Calculated properties

formula & space group & theory & bulk modulus K [GPa] \\
\hline
TaNbW2Mo8 & P-1 & GGA-PBEsol & 273 \\
NbWSi$_{4}$ & P4/nmm & PET-OMat-S (machine-learned potential) & 186 \\
Co$_{3}$GeAl$_{2}$ & P4/mmm & MACE-MPA-0 (machine-learned potential) & 194 \\
ordered Hf$_{0.5}$Zr$_{0.5}$B$_{2}$ & Pmmm & r²SCAN & 252 \\
Nb$_{2}$Zr$_{3}$HfN$_{6}$ & P$\bar{6}$m2 & GGA-PBEsol & 289 \\
ZrLiKF$_{6}$ & P312 & HSE06 & 25 \\
YSc2GaO & P4/mmm & GGA-PBEsol & 105 \\
ordered NbAs$_{0.5}$P$_{0.5}$ & Pc & GGA-PBEsol & 189 \\
ZnCsP & P$\bar{6}$m2 & GGA-PBEsol & 39 \\
Nb$_{2}$Ta$_{3}$CN$_{4}$ & P3m1 & GGA-PBEsol & 340 \\
NaAg2ScCl6 & R3 & GGA-PBEsol & 34 \\
K$_{2}$HSI & P2$_{1}$/m & PET-MAD-S 1.6 (machine-learned potential) & 14 \\
AlAgSr$_{2}$ & Fm$\bar{3}$m & LDA & 37 \\
CaMgAsCl & R-3m & rVV10 & 36 \\
Mg$_{2}$Ni$_{3}$W & P4/mmm & LDA & 148 \\
BeZn3S4 & P-43m & GGA-PBEsol & 83 \\